DFT results

crystal & case & functional & remark & result \\
\hline
amorphous mixed oxide of indium, gallium and zinc in the atomic proportions 3:1:1 & O atom (bonded to 3 In and 1 Zn; 2.80 Å from the defect) at interstitial H (charge -1; as H on metal; nearest metals In at 1.8 Å, In at 2.2 Å, Ga at 2.9 Å, In at 3.0 Å and Zn at 3.7 Å) & DFT-r2SCAN & such values missed their lab check; a learned potential made the glass; usually not the lowest form at this charge; includes a lasting rearrangement of the glass; the sign means little, as η is near 1 & quadrupole coupling C_Q of ¹⁷O -2.08 MHz; field-gradient asymmetry η 0.95 \\
amorphous In-Ga-Zn oxide (In:Ga:Zn = 2:3:1) & O atom (bonded to 3 In; 3.72 Å from the defect) at interstitial H (charge -1; as a hydroxyl; nearest metals Zn at 2.4 Å, In at 2.5 Å, In at 2.5 Å, In at 2.6 Å and In at 2.9 Å) & LAK on r2SCAN geometries & such values missed their lab check; a learned potential made the glass; metals trap two of the electrons, and in HSE06 such forms are almost never as stable as charge +1; includes a lasting rearrangement of the glass & quadrupole coupling C_Q of ¹⁷O 5.91 MHz \\
amorphous In-Ga-Zn oxide (In:Ga:Zn = 2:1:1) & O atom (bonded to 2 In and 1 Zn at 1.90 to 2.05 Å), defect-free, quenched sample 2 & r2SCAN with semicore states & such values missed their lab check; a learned potential made the glass & quadrupole coupling C_Q of ¹⁷O 4.19 MHz \\
amorphous InGaZnO4 of low density (5.53 g/cm³) & O atom (bonded to 1 Ga and 2 Zn; 3.92 Å from the defect) at an O vacancy holding two H (charge 0; as two H on metals; the missing O was bonded to 3 In and 1 Ga; nearest metals Ga at 1.9 Å, In at 2.3 Å, In at 2.4 Å, In at 2.8 Å and In at 3.6 Å) & DFT-r2SCAN & such values missed their lab check; a learned potential made the glass; includes a lasting rearrangement of the glass & quadrupole coupling C_Q of ¹⁷O 4.47 MHz; field-gradient asymmetry η 0.68 \\
In-Ga-O in the amorphous phase (In:Ga at. ratio 1:1) & O atom (bonded to 3 In and 1 Ga; 3.53 Å from the defect) at interstitial H (charge -1; as a hydroxyl; nearest metals In at 2.6 Å, In at 2.7 Å, Ga at 2.8 Å, In at 2.8 Å and In at 3.0 Å) & DFT-r2SCAN & such values missed their lab check; a learned potential made the glass; the structure isn't a minimum in HSE06; metals trap two of the electrons, and in HSE06 such forms are almost never as stable as charge +1; includes a lasting rearrangement of the glass & quadrupole coupling C_Q of ¹⁷O 2.35 MHz; field-gradient asymmetry η 0.59 \\
amorphous mixed oxide of indium, gallium and zinc in the atomic proportions 4:2:3 & O atom (bonded to 3 In and 1 Zn; 3.31 Å from the defect) at an O vacancy holding one H (charge +1; as H on metal; the missing O was bonded to 1 In, 1 Ga and 2 Zn; nearest metals Zn at 1.8 Å, Zn at 2.1 Å, In at 2.5 Å, Ga at 2.9 Å and Zn at 3.4 Å) & DFT-r2SCAN & such values missed their lab check; a learned potential made the glass; the sign means little, as η is near 1 & quadrupole coupling C_Q of ¹⁷O -2.02 MHz; field-gradient asymmetry η 0.91 \\
amorphous mixed oxide of indium, gallium and zinc in the atomic proportions 5:1:6 & O atom (bonded to 1 In and 3 Zn at 1.95 to 2.30 Å), defect-free, melt-quenched sample 4 & HSE06 on r2SCAN geometries & such values missed their lab check; a learned potential made the glass & quadrupole coupling C_Q of ¹⁷O -1.24 MHz \\
amorphous mixed oxide of indium, gallium and zinc in the atomic proportions 2:2:1 & O atom (bonded to 1 Ga and 2 Zn; 2.49 Å from the defect) at interstitial H (charge -1; as H on metal; nearest metals Ga at 1.7 Å, Zn at 1.8 Å, Zn at 2.7 Å, Ga at 3.0 Å and Ga at 3.1 Å) & HSE06 on r2SCAN geometries & such values missed their lab check; a learned potential made the glass; usually not the lowest form at this charge & quadrupole coupling C_Q of ¹⁷O 4.44 MHz \\
amorphous mixed oxide of indium, gallium and zinc in the atomic proportions 3:1:2 & O atom (bonded to 1 In and 2 Ga; 2.74 Å from the defect) at an O vacancy (charge 0; the missing O was bonded to 2 In, 1 Ga and 1 Zn; nearest metals In at 1.5 Å, In at 1.7 Å, Ga at 2.3 Å, Zn at 2.9 Å and Ga at 3.4 Å) & LAK on r2SCAN geometries & such values missed their lab check; a learned potential made the glass; includes a lasting rearrangement of the glass & quadrupole coupling C_Q of ¹⁷O 5.24 MHz \\
amorphous In-Ga-Zn oxide (In:Ga:Zn = 1:4:1) & O atom (bonded to 3 Ga; 2.74 Å from the defect) at an O vacancy holding two H (charge 0; as two H on metals; the missing O was bonded to 1 In and 2 Ga; nearest metals Ga at 2.1 Å, Ga at 2.4 Å, In at 2.5 Å, Ga at 2.9 Å and Ga at 3.3 Å) & LAK on r2SCAN geometries & such values missed their lab check; a learned potential made the glass & quadrupole coupling C_Q of ¹⁷O 5.13 MHz \\
amorphous mixed oxide of indium, gallium and zinc in the atomic proportions 2:1:3 & O atom (bonded to 2 In and 2 Zn at 1.98 to 2.21 Å) (the higher in coupling of 2 such), defect-free, melt-quenched sample 2 & HSE06 on r2SCAN geometries & such values missed their lab check; a learned potential made the glass & quadrupole coupling C_Q of ¹⁷O -1.55 MHz \\
amorphous In-Ga-Zn oxide (In:Ga:Zn = 5:1:3) & O atom (bonded to 2 In, 1 Ga and 1 Zn; 3.37 Å from the defect) at interstitial H (charge -1; as H on metal; nearest metals In at 2.0 Å, In at 2.1 Å, In at 2.3 Å, Zn at 2.8 Å and Ga at 3.4 Å) & LAK on r2SCAN geometries & such values missed their lab check; a learned potential made the glass; usually not the lowest form at this charge & quadrupole coupling C_Q of ¹⁷O 2.84 MHz \\
amorphous mixed oxide of indium, gallium and zinc in the atomic proportions 10:1:1 & O atom (bonded to 3 In at 2.09 to 2.14 Å), defect-free, melt-quenched sample 3 & DFT-r2SCAN & such values missed their lab check; a learned potential made the glass & quadrupole coupling C_Q of ¹⁷O 4.84 MHz; field-gradient asymmetry η 0.42 \\
In-Ga-O in the amorphous phase (In:Ga at. ratio 1:5) & O atom (bonded to 1 In and 2 Ga; 3.09 Å from the defect) at interstitial H (charge -1; as a hydroxyl; nearest metals Ga at 2.5 Å, Ga at 2.5 Å, Ga at 2.7 Å, Ga at 3.0 Å and Ga at 3.1 Å) & LAK on r2SCAN geometries & such values missed their lab check; a learned potential made the glass; metals trap two of the electrons, and in HSE06 such forms are almost never as stable as charge +1; includes a lasting rearrangement of the glass & quadrupole coupling C_Q of ¹⁷O 4.60 MHz \\
In-Ga-O in the amorphous phase (In:Ga at. ratio 1:2) & O atom (bonded to 2 In and 1 Ga at 1.87 to 2.15 Å), defect-free, melt-quenched sample 2 & DFT-r2SCAN & such values missed their lab check; a learned potential made the glass & quadrupole coupling C_Q of ¹⁷O 4.14 MHz; field-gradient asymmetry η 0.65 \\
amorphous In-Zn oxide (In:Zn = 1:5) & O atom (bonded to 4 Zn; 3.59 Å from the defect) at an O vacancy holding one H (charge +1; as H on metal; the missing O was bonded to 1 In and 3 Zn; nearest metals Zn at 1.9 Å, Zn at 2.0 Å, In at 2.4 Å, Zn at 2.8 Å and Zn at 3.1 Å) & HSE06 on r2SCAN geometries & such values missed their lab check; a learned potential made the glass & quadrupole coupling C_Q of ¹⁷O 3.23 MHz \\
In-Zn-O in the amorphous phase (In:Zn at. ratio 1:3) & O atom (bonded to 1 In and 4 Zn at 1.98 to 2.40 Å), defect-free, melt-quenched sample 2 & HSE06 on r2SCAN geometries & such values missed their lab check; a learned potential made the glass & quadrupole coupling C_Q of ¹⁷O 2.30 MHz \\
amorphous mixed oxide of indium, gallium and zinc in the atomic proportions 1:3:6 & O atom (bonded to 1 Ga and 2 Zn; 1.73 Å from the defect) at interstitial H (charge +1; as a hydroxyl; nearest metals Zn at 2.4 Å, Zn at 2.5 Å, Zn at 2.7 Å, Ga at 2.9 Å and In at 2.9 Å) & LAK on r2SCAN geometries & such values missed their lab check; a learned potential made the glass & quadrupole coupling C_Q of ¹⁷O -3.89 MHz \\
amorphous In-Ga-Zn oxide (In:Ga:Zn = 1:3:2) & O atom (bonded to 4 Zn; 2.48 Å from the defect) at an O vacancy holding two H (charge +2; as one H on metal and a hydroxyl; the missing O was bonded to 1 In, 1 Ga and 2 Zn; nearest metals Ga at 1.7 Å, Zn at 2.1 Å, Zn at 2.3 Å, In at 2.8 Å and Ga at 3.5 Å) & LAK on r2SCAN geometries & such values missed their lab check; a learned potential made the glass & quadrupole coupling C_Q of ¹⁷O 2.91 MHz \\
amorphous mixed oxide of indium, gallium and zinc in the atomic proportions 4:1:1 & O atom (bonded to 3 In and 1 Ga; to 2 In, 1 Ga and 1 Zn without the defect; 3.82 Å from the defect) at an O vacancy (charge 0; the missing O was bonded to 2 In and 1 Ga; nearest metals In at 1.6 Å, In at 1.8 Å, Ga at 2.8 Å, In at 3.2 Å and In at 3.9 Å) & DFT-r2SCAN & such values missed their lab check; a learned potential made the glass; includes a lasting rearrangement of the glass & quadrupole coupling C_Q of ¹⁷O 2.52 MHz; field-gradient asymmetry η 0.27 \\
amorphous In2O3 & O atom (bonded to 3 In; 2.60 Å from the defect) at interstitial H (charge -1; as H on metal; nearest metals In at 1.9 Å, In at 2.0 Å, In at 2.9 Å, In at 3.1 Å and In at 3.1 Å) & DFT-r2SCAN & such values missed their lab check; a learned potential made the glass; usually not the lowest form at this charge & quadrupole coupling C_Q of ¹⁷O 5.85 MHz; field-gradient asymmetry η 0.51 \\
amorphous Ga-Zn oxide (Ga:Zn = 1:1) & O atom (bonded to 2 Ga and 2 Zn at 1.87 to 2.12 Å), defect-free, quenched sample 1 & DFT-r2SCAN & such values missed their lab check; a learned potential made the glass & quadrupole coupling C_Q of ¹⁷O -3.47 MHz; field-gradient asymmetry η 0.22 \\
amorphous mixed oxide of indium, gallium and zinc in the atomic proportions 1:1:2 & O atom (bonded to 2 Ga and 1 Zn at 1.81 to 2.12 Å), defect-free, melt-quenched sample 4 & r2SCAN with semicore states & such values missed their lab check; a learned potential made the glass & quadrupole coupling C_Q of ¹⁷O -4.71 MHz \\
amorphous mixed oxide of indium, gallium and zinc in the atomic proportions 1:1:4 & O atom (bonded to 4 Zn; 3.16 Å from the defect) at an O vacancy holding one H (charge +1; as H on metal; the missing O was bonded to 1 Ga and 2 Zn; nearest metals Ga at 1.7 Å, Zn at 1.9 Å, Zn at 2.9 Å, Ga at 3.4 Å and Zn at 3.4 Å) & DFT-r2SCAN & such values missed their lab check; a learned potential made the glass & quadrupole coupling C_Q of ¹⁷O 1.55 MHz; field-gradient asymmetry η 0.06 \\
amorphous Ga$_2$O$_3$ & O atom (bonded to 3 Ga; 3.77 Å from the defect) (the higher in coupling of 2 such) at interstitial H (charge +1; as a hydroxyl; nearest metals Ga at 2.5 Å, Ga at 2.7 Å, Ga at 2.8 Å, Ga at 2.8 Å and Ga at 2.8 Å) & HSE06 on r2SCAN geometries & such values missed their lab check; a learned potential made the glass & quadrupole coupling C_Q of ¹⁷O 6.42 MHz \\